Calculations on a (110)-oriented Ba₂Se₃ surface (space group I4₁md, tetragonal) (10.7 Å slab) with r²SCAN yield a surface energy of 0.39 J/m².
Calculations on the Pb_In defect in InGa₂As₃ (space group P1, triclinic) (substitution level 1/6) with GGA-PBEsol (remark: doubtful) yield a substitution energy of 1.04 eV.
Calculations on a sheet of GaSF (space group P3m1, trigonal) (4-layer) with rVV10 yield a theoretical band gap of 0.00 eV.
Calculations on Bi₄Sb₂Se₉ (space group C2/m, monoclinic) with r2SCAN+D3(BJ) yield a hole mass (harmonic mean over directions) of 0.403 m_e and an energy of mixing from Bi2Se3 and Sb2Se3 in the P-3m1 structure of -2.839 meV/atom.
With MACE-MPA-0 (machine-learned potential), we obtain for BaLa5Sb6 (space group C2/m) (remark: without LO-TO splitting) a highest zone-center phonon of 132 cm⁻¹.
Calculations on the Nᵢ⁰ defect in CaHf₃N₄ (space group P6₃/mmc, hexagonal) (48-atom supercell, elemental reference states) with r2SCAN+SOC (remark: doubtful: it includes the strain energy of another functional's geometry) yield a formation energy of 2.32 eV.
With r2SCAN+D3(BJ), we obtain for CaMgSbI (space group R3̄m, rhombohedral) a formation energy of -1.34 eV per atom.
Calculations on a sheet of TaMoSe₄ (space group Cm, monoclinic) (layer number N = 1) with GGA-PBEsol yield an electron affinity of 5.21 eV.
Calculations on the (110) surface of Au5Ag4Zn4 (space group I4/m) (7.1 Å film) with PET-OMat-S (machine-learned potential) yield a surface energy of 0.87 J/m².
Calculations on In₅NAs₂Sb₂ (space group Cm, monoclinic) with MACE-MPA-0 (machine-learned potential) (remark: doubtful: this method may have relaxed the cell to another structure than the given one) yield a volume of 29.7 Å³ per atom.
With HSE, we obtain for Sr2MgPt2Sn3 (space group Cm) a density of states within about 0.2 eV of the Fermi level of 0.329 states/eV per atom.
Calculations on C substituting for O (next to 2 Ga and 1 Ir) in IrGaO4 (space group I41md) (6.25% C) with r²SCAN yield a lattice constant a of 6.386 Å, a lattice constant c of 6.164 Å and a change in volume per atom of 1.957 %.
Calculations on a (101̄0)-oriented Hf₆AgSb₂ surface (space group P6̄2m, hexagonal) (20.0 Å slab) with r²SCAN yield a surface energy of 1.74 J/m².
With LDA, we obtain for the Ta_Ga defect in GaS (space group R3̄m, rhombohedral) (substitution level 1/14) a net spin moment of the cell of 2 μB and a largest spin moment on one atom of 1.007 μB.
Calculations on a sheet of ScTeSe₄ (space group C2/m, monoclinic) (3-layer) with rVV10 (remark: doubtful: the cells may differ in a second way, such as a distortion that only some of them made, so their differences needn't come from the stated change) yield a cleavage energy of 0.39 J/m².
With MACE-MPA-0 (machine-learned potential), we obtain for the Cl_Se defect (site 1 of 2) in Zr₆C₂NSe₃ (space group C2/m, monoclinic) (substitution level 1/9) a substitution energy of 0.37 eV.
With r²SCAN, we obtain for a (110) film of TiRuRhZn (approx. thickness 9 Å, Ir instead of the outermost Rh) a work function of 4.75 eV.
Calculations on a (001)-oriented Rh₂Sn surface (space group Pnma, orthorhombic) (12.0 Å slab) with HSE yield a density of states within about 0.2 eV of the Fermi level of 0.589 states/eV per atom.
Calculations on Hf₂C (space group R3̄m, rhombohedral) with GGA-PBEsol yield a formation energy of -0.70 eV per atom.
With HSE, we obtain for a neutral Ca-on-Sb antisite (site 2 of 4) in CaSb2S4 (space group P1) (28-atom cell) a theoretical widest gap near the Fermi level of 1.730 eV and a theoretical gap between filled and empty levels of 0.000 eV.
With GGA-PBEsol, we obtain for a (110)-oriented VPt₄Pd₂ surface (space group C2/m, monoclinic) (3.5 Å slab) a density of states within about 0.2 eV of the Fermi level of 0.986 states/eV per atom.
With HSE, we obtain for the V_Al⁰ defect (site 4 of 4) in CaMg₃Al₈ (space group P3m1, trigonal) (36-atom supercell, elemental reference states) (remark: doubtful: it includes the strain energy of another functional's geometry) a formation energy of 0.53 eV.
Calculations on MgNi₂Si₂ (space group I4/mmm, tetragonal) with HSE yield a density of states within about 0.4 eV of the Fermi level of 0.380 states/eV per atom.
Calculations on Sr₃As₂ (space group Immm, orthorhombic) with PET-OMAD-S (machine-learned potential) yield a formation energy of -1.02 eV per atom. Experiment gives Sr3As2 (phase not stated) a formation enthalpy of -147.3 kcal/mol (298 K).